Compound, Space group, Case, Theory, Remark, Result
Hf2AuAg3, P4mm, -, PBEsol, -, volume 17.9 Å³ per atom
Pd2Ni, I4/mmm, +3% uniaxial strain along [001], HSE06, -, net moment 0.60 μB per atom
GaAl2N3, I4/mmm, under biaxial strain of -0.8% in the (001) plane, LDA, -, "energy relative to the unstrained cell 1.682 meV/atom; mean in-plane stress, positive in tension -4.056 GPa"
MoWS6, C2/m, -, GFN1-xTB (tight binding), -, volume 19.3 Å³ per atom
CaMgC3, Pmn21, -, HSE06, doubtful: it includes the strain energy of another functional's geometry, energy of formation 0.02 eV per atom
Sc2VZn, P4/mmm, with the lattice vectors of Sc2NbZn, r2SCAN+rVV10, -, density of states within about 0.2 eV of the Fermi level 1.044 states/eV per atom
Hf3Sn, Pm-3n, -, rev-vdW-DF2, -, volume 21.4 Å³ per atom
ScZr2Mg, I-4m2, -, r²SCAN, -, density 4.586 g/cm³; mean distance to the nearest neighbour 3.173 Å; lattice constant a 4.487 Å; lattice constant c 9.054 Å; mean distance from the Mg site to its 12 nearest neighbours 3.182 Å
zinc-blende BeO, -, under biaxial strain of -1.5% in the (001) plane, WC, -, "energy relative to the unstrained cell 3.608 meV/atom; mean in-plane stress, positive in tension -5.588 GPa"
Ge2Sn, Imm2, -, PET-MAD-S 1.6 (machine-learned potential), -, volume 26.9 Å³ per atom
Ni3NCl2I, Pm, -, AM05, -, theoretical band gap 0.00 eV
Sn2MoS2Se4, P-3m1, -, rVV10, without LO-TO splitting, top optical phonon 268 cm⁻¹
Zr3MoW2Si3, Amm2, -, r²SCAN, -, density of states within about 0.2 eV of the Fermi level 0.964 states/eV per atom
ScMo5, C2/m, "biaxially strained by +1.5% in the (001) plane, cell otherwise fixed", r²SCAN, -, "density of states within about 0.2 eV of the Fermi level 0.670 states/eV per atom; energy relative to the unstrained cell 10.95 meV/atom; mean in-plane stress, positive in tension 6.910 GPa"
L12 CrPd3, Pm-3m, +4.5% shear deformation between [110] and [001], r2SCAN+rVV10, not the ground state, theoretical band gap 0.00 eV
MnFe2Ru, I4/mmm, -, optPBE-vdW, without LO-TO splitting, top optical phonon 220 cm⁻¹